Simulation summary

The etch step (*O)3SiF + HF(g) + NH3(g) → (*O)2SiF2 + *OH + NH3(g) (HF breaking the Si-O back bond, with NH3 as the proton's relay) on α-cristobalite SiO$_2$(101) with 4.9 Q3 silanols per nm² (1.63 nm² slab cell) was studied in RPBE//r2SCAN+rVV10 (remark: not checked against measurements; a better way to the gas may need less), where its desorption energy of the gaseous product equals 0.15 eV.